Computed values

bare (0001)-oriented Ru, band of the symmetric Ru-C stretch of CH2 bonded to C and two Ru (one mode per cell) at the reacting site after the step Et* → CH2=CH2* + H* (earlier: Et is adsorbed alone), 1.0 nm² surface cell
functional: GGA-PBEsol
remark: such values missed their lab check in r2SCAN+rVV10; the product may have lower forms
harmonic frequency: 411 1/cm

α-cristobalite SiO₂(101) slab bearing 4.9 single silanols (≡Si-OH) per square nanometer of surface, band of the B-O stretch of O bonded to B and Si (mixed with the symmetric B-O stretch of OH bonded to B; one mode per cell) at the reacting site before the step B-O-H* + Hf(NMe2)4 → B-O-Hf(NMe2)3* + HNMe2 (earlier: BCl3 binds at O-H and loses Cl as HCl, then H2O replaces the grafted group's Cl with OH, releasing HCl (twice)), 1.6 nm² surface cell
functional: r2SCAN+rVV10
remark: such values missed their lab check in r2SCAN+rVV10
harmonic frequency: 1428 1/cm
harmonic frequency with H replaced by D: 1410 1/cm

wurtzite GaN (P6₃mc, No. 186), Beᵢ–Cd_Ga pair, charge +1, C1 but nearly Cs symmetry, local vibrational mode: the 2nd highest of 7
functional: r²SCAN
harmonic vibrational frequency: 824 1/cm

hexagonal La2O3 (P-3m1), Al on La's site next to interstitial H, charge -1, Cs symmetry, local vibrational mode: the 3rd highest of 7
functional: r²SCAN
harmonic vibrational frequency: 803 1/cm
harmonic frequency calculated in the 70-atom host supercell with one k-point: 801 1/cm
harmonic frequency ω with an O atom 1.78 Å away from the defect's Al labeled as ¹⁸O instead of ¹⁶O: 800 1/cm

4H-SiC (P63mc), Sc on Si's site next to interstitial F, 4H polytype, charge -2, Cs symmetry, local vibrational mode: the 2nd highest of 4, mostly of atoms other than the defect's F
functional: HSE06 at r2SCAN's lattice
harmonic vibrational frequency: 1056 1/cm

β-Si₃N₄(0001) with no adsorbed species, band of the antisymmetric C-H stretch of CH3 bonded to N (the highest in wavenumber of 3 such; one mode per cell) at the reacting site after the step SiMe3(NMe2) → SiMe3* + NMe2*, 1.5 nm² surface cell
functional: GGA-PBEsol
remark: such values missed their lab check in r2SCAN+rVV10; the product may have lower forms
harmonic frequency: 3072 1/cm

molybdenite (MoS₂) (P6₃/mmc, No. 194), Ti_Mo–O_S pair, 2H polytype, at the measured lattice, charge -2, Cs symmetry, local vibrational mode: the highest of 3
functional: RPBE
harmonic vibrational frequency: 529 1/cm

hydroxylated monoclinic HfO2(-111), with 2.3 terminal OH and 2.3 bridging OH per nm², band of the Hf-F stretch of F bonded to Hf and Mo (mixed with the skeletal bend at Mo bonded to five F and two O; Hf-O stretch of OH bonded to two Hf; the lower in wavenumber of 2 such; one mode per cell) at the reacting site before the step O-MoF5* + H2O → O-MoF4(OH)* + HF (earlier: MoF6 binds at O-H and loses F as HF), 1.3 nm² cell
functional: rev-vdW-DF2
remark: such values missed their lab check in r2SCAN+rVV10; other bonds also changed, which the equation doesn't show; less sure, as it couples to atoms that were held
harmonic frequency: 402 1/cm

CuAu-I ordered InGaAs2 (P-4m2), vacancy of In next to interstitial H, In and Ga in alternate (001) planes (the real alloy is mostly random), charge -1, Cs symmetry, local vibrational mode: the 2nd highest of 3, a bend or wag of H across its bond to As
functional: r²SCAN
remark: a nearby empty level may soften the modes too much
harmonic vibrational frequency: 582 1/cm
harmonic frequency calculated in the 64-atom host supercell with one k-point: 606 1/cm
harmonic frequency with the defect's H replaced by D: 418 1/cm

zinc-blende GaP (F-43m), N on P's site next to interstitial H, charge +1, C3v symmetry, local vibrational mode: the 2nd highest of 4, a bend or wag of H across its bond to N, 2-fold degenerate
functional: r²SCAN
harmonic vibrational frequency: 852 1/cm
harmonic frequency calculated in the 64-atom host supercell with one k-point: 861 1/cm
harmonic frequency with the defect's H replaced by D: 640 1/cm
harmonic vibrational frequency with the defect's ¹⁴N replaced by ¹⁵N: 850 1/cm

amorphous InGaZnO₄ with a surface OH density of 6.9 nm⁻², band of the antisymmetric Zn-O stretch of O bonded to Hf and two Zn (one mode per cell) at the reacting site before the step O-HfCl3* + H2O → O-HfCl2(OH)* + HCl (earlier: HfCl4 binds at O-H and loses Cl as HCl), 1.2 nm² surface cell
functional: r2SCAN+rVV10
remark: such values missed their lab check in r2SCAN+rVV10; one small patch, and a learned potential made the glass; other bonds also changed, which the equation doesn't show
harmonic frequency: 465 1/cm
harmonic frequency with H replaced by D: 464 1/cm

hafnon (HfSiO₄), P_Si–N_O pair, charge +1, Cs symmetry, local vibrational mode: the only one
functional: PBEsol at r2SCAN's lattice
remark: its lab check passed, but had no case like this; may lie within the host's longitudinal optical band
harmonic vibrational frequency: 1100 1/cm

2H-WSe₂, V_W–P_Se pair, 2H polytype, at the measured lattice, charge -1, Cs symmetry, local vibrational mode: the 2nd highest of 2
functional: GGA-PBEsol
remark: the ground state's spin is unsure
harmonic vibrational frequency: 309 1/cm

HfZrO4 (Pc), C on O's site next to N on O's site, polar orthorhombic phase, Hf and Zr in alternate (001) planes, charge +3, at a 4-fold site of O and a 3-fold site of O, C1 symmetry, local vibrational mode: the highest of 3, shared by the defect's C and N
functional: HSE06 at r2SCAN's lattice
remark: its lab check passed, but had no case like this; the structure may be metastable in r2SCAN
harmonic vibrational frequency: 1457 1/cm

Ir(111), with a quarter layer of O in fcc hollows (2×2), band of the bend of CH bonded to two C and Ru (the 2nd highest in wavenumber of 6 such; one mode per cell) at the reacting site after the step RuCp2 → Ru(C5H5)* + C5H5*, 1.0 nm² surface cell
functional: GGA-PBEsol
remark: such values missed their lab check in r2SCAN+rVV10; the product may have lower forms
harmonic frequency: 1216 1/cm

bare (111)-oriented Rh, band of the bend of CH bonded to two C and Co (mixed with the skeletal bend at CH bonded to two C and Co; the 6th highest in wavenumber of 6 such; 5 modes per cell) at the reacting site after the step CoCp(CO)2 → Co(C5H5)(CO)* + CO*, 1.0 nm² surface cell
functional: r2SCAN+rVV10
remark: such values missed their lab check in r2SCAN+rVV10; the product may have lower forms
intensity-weighted harmonic frequency ΣI_iω_i/ΣI_i: 847 1/cm
harmonic frequency with H replaced by D: 672 1/cm

wurtzite AlN (P6₃mc, No. 186), C_N–B_Al pair, charge -1, Cs symmetry, local vibrational mode: the only one, shared by the defect's B and C
functional: PBEsol at r2SCAN's lattice
remark: may lie within the host's longitudinal optical band
harmonic vibrational frequency: 918 1/cm

zinc-blende BN, point defect Bᵢ, charge -1, Cs but nearly C2v symmetry, local vibrational mode: the 2nd highest of 3, mostly of atoms other than the defect's B
functional: r²SCAN
harmonic vibrational frequency: 1542 1/cm
harmonic vibrational frequency with the defect's ¹¹B replaced by ¹⁰B: 1543 1/cm
mode wavenumber in the harmonic approximation (one N 1.32 Å from the defect's B labelled as ¹⁵N rather than ¹⁴N): 1514 1/cm

bare (111)-oriented Cu, band of the antisymmetric N-C stretch of CH3 bonded to N (mixed with the rock of CH3 bonded to N; the higher in wavenumber of 2 such; one mode per cell) at the reacting site after the step SiMe3(NMe2) → SiMe3* + NMe2*, 0.9 nm² surface cell
functional: rev-vdW-DF2
remark: such values missed their lab check in r2SCAN+rVV10; the product may have lower forms
harmonic frequency: 1107 1/cm

wurtzite ZnO (P6₃mc, No. 186), N_O–N_O pair, charge -1, Cs symmetry, local vibrational mode: the 2nd highest of 3, shared by the defect's N and N
functional: PBEsol at r2SCAN's lattice
remark: its lab check passed, but had no case like this; may lie within the host's longitudinal optical band
harmonic vibrational frequency: 593 1/cm

alpha-quartz GeO2 (P3121), vacancy of O next to interstitial H, charge -1, C2 symmetry, local vibrational mode: the 3rd highest of 4, mostly of atoms other than the defect's H, in a phonon gap
functional: r²SCAN
remark: its lab check passed, but had no case like this; the structure may be metastable in r2SCAN
harmonic vibrational frequency: 413 1/cm

diamond (C), Cᵢ–Cᵢ pair, charge -1, C1 symmetry, local vibrational mode: the 9th highest of 9 found about its light atoms, mostly of atoms other than the defect's C and C
functional: r²SCAN
harmonic vibrational frequency: 1374 1/cm
harmonic wavenumber for ¹²C → ¹³C isotopic substitution at both C sites of the defect: 1372 1/cm

clean Si(001)-2×1, band of the antisymmetric Ge-Si stretch of Si bonded to two Cl and two Ge (mixed with the skeletal bend at Si bonded to two Cl and two Ge; one mode per cell) at the reacting site after the step SiCl2(g) → SiCl2* (at neighbouring atoms of two dimers in one row (bare Ge and bare Ge)), 2.4 nm² cell
functional: r2SCAN+rVV10
remark: the product may have lower forms
harmonic frequency: 329 1/cm

alpha-Al₂O₃, Mg_Al–C_Al pair, charge +3, C1 symmetry, local vibrational mode: the 3rd highest of 3, mostly of atoms other than the defect's C
functional: RPBE at r2SCAN's lattice
remark: its lab check passed, but had no case like this; the ground state's spin is unsure
harmonic vibrational frequency: 1037 1/cm

bare (110)-oriented Mo, band of the C-H stretch of CH3 bonded to N (the higher in wavenumber of 2 such; 2 modes per cell) at the reacting site before the step NMe2* → NMe* + CH3* (earlier: NMe2 is adsorbed alone), 1.1 nm² surface cell
functional: r2SCAN+rVV10
remark: such values missed their lab check in r2SCAN+rVV10
intensity-weighted harmonic frequency ΣI_iω_i/ΣI_i: 2980 1/cm
anharmonicity-corrected wavenumber (Morse model): 2827 1/cm
harmonic frequency with H replaced by D: 2186 1/cm

hydroxylated m-ZrO₂(1̄11) (4.5 μ-OH per nm²), band of the O-H stretch of OH bonded to Hf and two Zr (one mode per cell) at the reacting site before the step O-H* + O-HfCl3* → (O)2HfCl2* + HCl (earlier: HfCl4 binds at O-H and loses Cl as HCl), 1.3 nm² surface cell
functional: GGA-PBEsol
remark: such values missed their lab check in r2SCAN+rVV10
harmonic frequency: 3617 1/cm

diamond-cubic Ge (Fd3̄m, No. 227), point defect Mg_Ge, at the measured lattice, charge -2, Td symmetry, local vibrational mode: the only one, 3-fold degenerate
functional: r²SCAN
remark: the cell may be too small
harmonic vibrational frequency: 364 1/cm
harmonic frequency calculated in the 64-atom host supercell with one k-point: 374 1/cm
vibrational frequency in the harmonic approximation with magnesium-26 rather than magnesium-24 in the defect center: 354 1/cm

bare (110)-oriented W, band of the W-O stretch of O bonded to C and W (mixed with the symmetric W-C stretch of C bonded to O, Ru and two W; one mode per cell) at the reacting site after the step Ru(dmbd)(CO)3 → Ru(dmbd)(CO)2* + CO* (dmbd = 2,3-dimethylbutadiene), 1.1 nm² surface cell
functional: r2SCAN+rVV10
remark: such values missed their lab check in r2SCAN+rVV10; the product may have lower forms
harmonic frequency: 355 1/cm
harmonic frequency with H replaced by D: 354 1/cm

zinc-blende GaAs, N_As–Mg_Ga pair, charge -1, C3v symmetry, local vibrational mode: the highest of 3, 2-fold degenerate
functional: HSE06 at r2SCAN's lattice
harmonic frequency calculated in the 64-atom host supercell with one k-point: 497 1/cm